PtPd2Ga (#123) by DFT (r2SCAN) (remark: without LO-TO splitting) → top zone-centre optical mode 221 1/cm
MgSiF6 (#225) by DFT (PBEsol) (remark: without LO-TO splitting) → top zone-centre optical mode 720 1/cm